[r2SCAN+rVV10] tetragonal (P42/nmc) Hf0.5Zr0.5O2 with Ca on 3.12% of the cation sites and compensating vacancies on 1.56% of the O sites, clamped to the polar phase's (111) plane at +2% biaxial strain, in its own lowest orientation, one quasi-random Zr16Hf15CaO63 cell (remark: the tetragonal cell is distorted, and is tetragonal only on average): density = 7.936 g/cm³, effective polar phonon frequency = 220 cm-1
[DFT-r2SCAN] amorphous multicomponent oxide with In, Ga and Zn cations in a mole ratio of 4:1:1, In atom (bonded to 5 O at 2.05 to 2.31 Å), sample 2, generated by quenching, no defect introduced (remark: such values missed their lab check, which had only other elements; a learned potential made the glass): quadrupole coupling C_Q of ¹¹⁵In = -176 MHz, field-gradient asymmetry η = 0.62
[DFT-r2SCAN] amorphous InGaZnO4 (cooled at 270 K/ps), O atom (bonded to 2 In and 1 Ga; 2.39 Å from the defect) at an O vacancy (charge 0; the missing O was bonded to 3 In and 1 Ga; nearest metals In at 1.5 Å, In at 2.1 Å, In at 2.4 Å, Ga at 2.8 Å and In at 3.7 Å) (remark: such values missed their lab check; a learned potential made the glass): quadrupole coupling C_Q of ¹⁷O = 3.89 MHz, field-gradient asymmetry η = 0.68
[DFT-r2SCAN] amorphous In-Ga-Zn oxide (In:Ga:Zn = 10:1:1), O atom (bonded to 4 In; 2.80 Å from the defect) at an O vacancy (charge 0; the missing O was bonded to 3 In; nearest metals In at 1.5 Å, In at 1.9 Å, In at 2.6 Å, In at 3.0 Å and In at 3.5 Å) (remark: such values missed their lab check; a learned potential made the glass): quadrupole coupling C_Q of ¹⁷O = 1.38 MHz, field-gradient asymmetry η = 0.89
[ωB97M-V//ωB97X-D3(BJ)] gas-phase dissociative ionization e⁻ + SnMe2(OH) → SnMe2 + OH⁺ + 2 e⁻ (remark: not checked against measurements): thermochemical threshold energy at 0 K = 15.79 eV
[HSE06 on r2SCAN geometries] a-GaZnO (Ga:Zn = 5:1), O atom (bonded to 3 Ga; 4.00 Å from the defect) at interstitial H (charge -1; as H on metal; nearest metals Zn at 1.7 Å, Ga at 1.7 Å, Zn at 3.1 Å, Ga at 3.2 Å and Zn at 3.2 Å) (remark: such values missed their lab check; a learned potential made the glass; usually not the lowest form at this charge; includes a lasting rearrangement of the glass): quadrupole coupling C_Q of ¹⁷O = 6.01 MHz
[r2SCAN + T-matrix and Boltzmann transport] wurtzite BeO, Liᵢ, defects of charge +1 at 1×10²⁰ cm⁻³, no scattering by free electrons or holes, mean over crystal directions (remark: this method missed its lab check on dopants that give free carriers; the defect's scattering is probably a little low): lattice thermal conductivity at 300 K (free paths limited by boundaries to 20 nm) = 46.6 W/(m K), lattice thermal conductivity at 300 K (free paths limited by boundaries to 100 nm) = 109 W/(m K), lattice thermal conductivity at 300 K (free paths limited by boundaries to 1000 nm) = 187 W/(m K)
[DFT (LDA)] polar o-HfO₂ co-doped with cation-site Gd (3.12%) and anion-site F (1.56%), fully relaxed, single Hf₃₁GdO₆₃F SQS (remark: not checked against measurements): mean optical permittivity = 5.11
[RPBE] an N dangling bond (backed by two Si and one Ga) near the interface of Si3N4 on the polar faces of Al0.25Ga0.75N, 1.1 Å into the amorphous Si3N4 from interface 1, the metal face, (0001), of Al0.25Ga0.75N against Si3N4, total charge 0, reaction: N-H + H′2 → N-H′ + HH′ (remark: one path at one site in one model; an end point may not be fully relaxed; more than one step, with one saddle converged; the path dips below its start; not checked against measurements): forward barrier = 1.48 eV
[rev-vdW-DF2] BuOH adsorbed on bare β-Mo2N(001), adsorbed as the whole molecule, 0.69 per square nanometre (remark: the surface is metastable, as it has a lower form): shortest bond from adsorbate O to surface Mo = 2.27 Å
[HISS] β-Ga₂O₃ [C2/m], Nᵢ, M_tot = 1 μ_B at q = +4, M_tot = 0 μ_B at q = +3 (remark: the same atoms are lower as another defect; such values missed their lab check): vertical emission energy if radiative (electron capture at charge +4) = 2.09 eV
[ωB97X-D3(BJ)] intermediate in the gas-phase ligand metathesis WO₂Cl₂ + AlH₃ → WH(O)₂Cl + AlH₂Cl, singlet, both breaking and forming bonds present: entropy at 298 K and 1 bar relative to the separated reactants = -143.8 J/(mol K), W-Al distance (additional bond between the two reactants) = 3.07 Å, W-Al Mayer bond order (additional bond between the two reactants) = 0.20, total Hirshfeld charge on the first reactant's atoms = -0.04 e